{"formula": "ScCuSnS₃", "sg": "P2₁/m", "case": "Zn at the Cu position, 1/6 substitution", "xc": "r2SCAN+SOC", "remark": "doubtful: it includes the strain energy of another functional's geometry", "substitution energy E_sub [eV]": 0.40}
{"formula": "Sc₄Co₃Ga", "sg": "P4/mmm", "case": "Pb at the Ga position, 1/4 substitution", "xc": "GGA-PBEsol", "substitution energy E_sub [eV]": 0.95}
{"formula": "ZrSe2", "sg": "P4/nmm", "case": "Bi substituting for Se (8-fold site), 1 in 16", "xc": "HSE06 hybrid DFT", "remark": "doubtful: it includes the strain energy of another functional's geometry", "substitution energy E_sub [eV]": 2.97}
{"formula": "Zn8S5Se3", "sg": "Pmm2", "case": "Al substituting for Zn (site 4 of 5), 1 in 16", "xc": "GGA-PBEsol", "substitution energy E_sub [eV]": 1.04}
{"formula": "MgIrPtZn", "sg": "F-43m", "case": "Ag at the Pt position, 1/8 substitution", "xc": "BEEF-vdW", "substitution energy E_sub [eV]": 1.09}
{"formula": "CaZnSbH", "sg": "R-3m", "case": "Ge at the Sb position, 1/8 substitution", "xc": "r2SCAN+SOC", "substitution energy E_sub [eV]": 1.06}
{"formula": "SrPdAuSi₂", "sg": "I-4m2", "case": "In at the Si position, 1/10 substitution", "xc": "GGA-PBEsol", "substitution energy E_sub [eV]": 0.30}
{"formula": "Ga₇AlN₅As₃", "sg": "P1", "case": "Cd at the Ga position (site 7 of 7), 1/14 substitution", "xc": "GGA-PBEsol", "remark": "doubtful", "substitution energy E_sub [eV]": -0.16}
{"formula": "HfAt₄", "sg": "P-1", "case": "Bi at the Hf position, 1/6 substitution", "xc": "OFR2", "remark": "doubtful: it includes the strain energy of another functional's geometry", "substitution energy E_sub [eV]": 2.76}
{"formula": "PdCuAl2", "sg": "Fm-3m", "case": "Ni substituting for Pd, 1 in 8", "xc": "rMS-RPBEl", "remark": "doubtful: it includes the strain energy of another functional's geometry", "substitution energy E_sub [eV]": 0.61}
{"formula": "ordered Mg₀.₂₅Hg₀.₇₅Se", "sg": "I-42m", "case": "Ga at the Hg position (site 1 of 2), 1/12 substitution", "xc": "PET-OMAD-S (machine-learned potential)", "substitution energy E_sub [eV]": -0.70}
{"formula": "Pt₂Cu₃", "sg": "C2/m", "case": "Co at the Pt position, 1/12 substitution", "xc": "r2SCAN+rVV10", "remark": "doubtful: it includes the strain energy of another functional's geometry", "substitution energy E_sub [eV]": 0.51}
{"formula": "CdSn₇O₈", "sg": "P4mm", "case": "Li at the Sn position (site 1 of 7), 1/14 substitution", "xc": "r2SCAN+D3(BJ)", "substitution energy E_sub [eV]": -1.09}
{"formula": "IrPd₃As₈", "sg": "R-3", "case": "Si at the As position (next to 1 As and 3 Pd), 1/16 substitution", "xc": "GGA-PBEsol", "substitution energy E_sub [eV]": 0.34}
{"formula": "HfSnS₂Se₂", "sg": "C2/m", "case": "Cl at the S position (next to 3 Sn), 1/8 substitution", "xc": "DFT-LDA", "remark": "doubtful: it includes the strain energy of another functional's geometry", "substitution energy E_sub [eV]": -0.60}
{"formula": "SrNiAs₂", "sg": "C2/c", "case": "Ge at the As position (4-fold site), 1/16 substitution", "xc": "GGA-PBEsol", "substitution energy E_sub [eV]": 0.37}
{"formula": "ordered MgSe₀.₂₅Te₀.₇₅", "sg": "R3m", "case": "Bi at the Se position, 1/4 substitution", "xc": "GGA-PBEsol", "substitution energy E_sub [eV]": 3.18}
{"formula": "AlNbO4", "sg": "P2", "case": "P substituting for O (site 4 of 6), 1 in 24", "xc": "GGA-PBEsol", "substitution energy E_sub [eV]": 5.96}
{"formula": "K2HgSnSe4", "sg": "I-42m", "case": "In substituting for Hg, 1 in 4", "xc": "GGA-PBEsol", "substitution energy E_sub [eV]": -0.20}
{"formula": "CaHfIr", "sg": "P4/nmm", "case": "Ti substituting for Hf, 1 in 8", "xc": "DFT-LDA", "remark": "doubtful: it includes the strain energy of another functional's geometry", "substitution energy E_sub [eV]": 0.26}
{"formula": "Cu₂CdSiS₃Te", "sg": "Cm", "case": "As at the S position (site 1 of 2), 1/12 substitution", "xc": "PBEsol+D3(BJ)", "remark": "doubtful: it includes the strain energy of another functional's geometry", "substitution energy E_sub [eV]": 1.79}
{"formula": "ordered MgIn₄.₅Ga₀.₅", "sg": "P4/mmm", "case": "Zn at the Mg position, 1/4 substitution", "xc": "HSE06 hybrid DFT", "substitution energy E_sub [eV]": 0.54}
{"formula": "BaZnP₂O₇", "sg": "P-1", "case": "Sr at the Ba position, 1/4 substitution", "xc": "r2SCAN+D4", "remark": "doubtful: it includes the strain energy of another functional's geometry", "substitution energy E_sub [eV]": 0.22}
{"formula": "La₉AlSn₂", "sg": "P4/mmm", "case": "As at the Sn position, 1/4 substitution", "xc": "HSE06 hybrid DFT", "substitution energy E_sub [eV]": -0.15}